Simulation summary

r²SCAN run on CdEr (No. 221) finished: shear modulus = 31.9 GPa, Young's modulus = 82.4 GPa, Poisson ratio = 0.29, density = 9.28 g/cm³, hydrostatic bulk modulus = 65.6 GPa, universal anisotropy index = 1.7
r2SCAN shifted to the HSE06 gap run on CuKS₃Te (No. 63) finished: refractive index at long wavelengths = 3.96, electronic permittivity = 15.6, refractive index at 589 nm = 3.24, birefringence at long wavelengths = 2.431, birefringence at 589 nm = 1.733, onset of direct absorption at 1 per μm = 0.72 eV
r²SCAN run on Be₁₅Cu₂Hf₂ (No. 166) finished: states at the Fermi level = 0.21 per eV per atom
r²SCAN run on Ca₂Pt₃Si₄Ta (No. 115) finished: nearest neighbours (Pt–Si) = 2.43 Å, nearest neighbours (Ta–Si) = 2.57 Å, nearest neighbours (Ca–Si) = 3.14 Å
r²SCAN run on Ag₂Ba₄Zn (No. 139) finished: permittivity at 633 nm (ε1) = -0.77, permittivity at 633 nm (ε2) = 4.8
r²SCAN run on Ba₄GaSn (No. 2), tin-119 Mössbauer spectra finished: mean isomer shift against CaSnO3 or SnO2 = 1.95 mm/s
r2SCAN shifted to the HSE06 gap run on F₆O₄STe₂ (No. 19) finished: refractive index at long wavelengths = 1.66, electronic permittivity = 2.77, refractive index at 589 nm = 1.69, birefringence at long wavelengths = 0.069, birefringence at 589 nm = 0.076, Abbe number = 38
r²SCAN run on CLa₂MnMoSi₂ (No. 8) finished: elastic constant (C46) = 4.5 GPa
r²SCAN run on La₂MgNi₁₆ (No. 160) finished: electrons per atom (filled shells, La 5d) = 2.5, band centre from the Fermi level (filled shells, La 5d) = -2.90 eV, electrons per atom (filled shells, La 4f) = 0.3, band centre from the Fermi level (filled shells, La 4f) = -1.86 eV, electrons per atom (filled shells, Ni 3d) = 8.8, band centre from the Fermi level (filled shells, Ni 3d) = -2.01 eV
r2SCAN+rVV10 run on Ag₃Cs₃S₈Ta₂ (No. 5) finished: band centre from the valence band top (filled shells, S 3p) = -2.37 eV
r²SCAN run on Co₄Sc₅Si₁₀ (No. 127) finished: nearest neighbours (Co–Si) = 2.20 Å, nearest neighbours (Sc–Si) = 2.68 Å
r2SCAN+rVV10 run on K2Ag2CaCl6 (C2/m) finished: electrons per atom (filled shells, K 3p) = 6.0, band centre from the valence band top (filled shells, K 3p) = -12.16 eV, electrons per atom (filled shells, Ag 4d) = 9.9, band centre from the valence band top (filled shells, Ag 4d) = -1.94 eV, electrons per atom (filled shells, Cl 3p) = 5.7, band centre from the valence band top (filled shells, Cl 3p) = -2.09 eV